crystal, system, functional, remark, electronic dielectric constant along a, ε_∞ along b, cc component of the high-frequency dielectric tensor ε_∞
Mg/W co-substituted anatase TiO₂ with 1 Mg and 1 W on the Ti sublattice per 8 f.u., "lowest-energy arrangement identified, zero stress, space group P-42m, ideal anatase cell setting with a ≤ b", PBEsol on r2SCAN+rVV10 geometries, this method missed its lab check, 6.22, 6.22, 5.77
Ruddlesden-Popper phase Sr₂HfO₄, "P42/ncm film, (001) orientation, biaxial strain of 0%, a ≤ b along the ideal Ruddlesden-Popper axes", PBEsol on r2SCAN+rVV10 geometries, this method missed its lab check, 4.09, 4.09, 4.09
perovskite CaTiO₃ with 3 Ti replaced by Hf in a supercell of 8 formula units, "single SQS, zero stress, space group P1, pseudocubic axes with a ≤ b ≤ c", DFT (PBEsol), the same calculation in PBEsol on the r2SCAN+rVV10 structure missed its lab check, 5.30, 5.32, 5.33
perovskite SrTiO₃ supercell of 8 formula units with 2 Ti replaced by Y and 1 O removed, "lowest-energy configuration found, zero stress, space group P1, pseudocubic axes with a ≤ b ≤ c", DFT (LDA), the same calculation in PBEsol on the r2SCAN+rVV10 structure missed its lab check, 5.12, 4.98, 4.81